DFT-PBEsol run on tetragonal aluminum tantalate (AlTaO₄) (space group I4₁md) finished: formation enthalpy = -3.0 eV atom⁻¹
PET-MAD-S 1.6 (machine-learned potential) run on orthorhombic InBNP (space group Amm2) (remark: doubtful: it includes the strain energy of another functional's geometry) finished: formation enthalpy = 0.5 eV atom⁻¹
DFT (LDA) run on orthorhombic Sn₃GeSe₄ (space group Imma) finished: formation enthalpy = -0.3 eV atom⁻¹
PET-MAD-S 1.6+D3(BJ) (machine-learned potential) run on Ge3N4 (space group P31c) finished: formation enthalpy = -0.2 eV atom⁻¹ [observed: Ge3N4 (phase not stated): formation enthalpy = -65.3 kJ/mol (298 K)]
PBE+D3 run on hexagonal Ga₂SeS (space group P6̄m2) finished: formation enthalpy = -0.7 eV atom⁻¹
PET-MAD-S 1.6 (machine-learned potential) run on hexagonal Mo₃WS₈ (space group P6̄m2) (remark: doubtful: it includes the strain energy of another functional's geometry) finished: formation enthalpy = -1.0 eV atom⁻¹
rev-vdW-DF2 run on Re2WTiTe8 (space group Pm) (remark: doubtful: it includes the strain energy of another functional's geometry) finished: formation enthalpy = -0.2 eV atom⁻¹
PBE+D3(BJ) run on trigonal W₃LiS₆ (space group P3̄m1) finished: formation enthalpy = -0.7 eV atom⁻¹
DFT-PBEsol run on rhombohedral Al₃LuO₆ (space group R3) finished: formation enthalpy = -3.2 eV atom⁻¹
r2SCAN+D3(BJ) run on orthorhombic ScHO₂ (space group Cmc2₁) finished: formation enthalpy = -2.9 eV atom⁻¹ [observed: ScHO2 (orthorhombic): formation enthalpy = -1093.3 kJ/mol (298 K)]
DFT-PBE run on monoclinic In₂Sc₃N₅ (space group C2/m) finished: formation enthalpy = -1.0 eV atom⁻¹
DFT-PBEsol run on tetragonal Ni₆FeMn (space group P4/mmm) (remark: doubtful: it includes the strain energy of another functional's geometry) finished: formation enthalpy = -0.1 eV atom⁻¹
DFT (r2SCAN) run on rhombohedral AlGa₄NAs₄ (space group R3m) (remark: doubtful: it includes the strain energy of another functional's geometry) finished: formation enthalpy = -0.3 eV atom⁻¹
DFT (r2SCAN) run on hexagonal tin dioxide (SnO₂) (space group P6₃/mmc) finished: formation enthalpy = -1.3 eV atom⁻¹ [observed: SnO2 (rutile, P42/mnm): formation enthalpy = -580 kJ/mol]
DFT-PBE run on MgZnO2 (space group P3m1) finished: formation enthalpy = -2.0 eV atom⁻¹
DFT (r2SCAN) run on cubic NiLi (space group Pm3̄m) (remark: doubtful: it includes the strain energy of another functional's geometry) finished: formation enthalpy = 0.3 eV atom⁻¹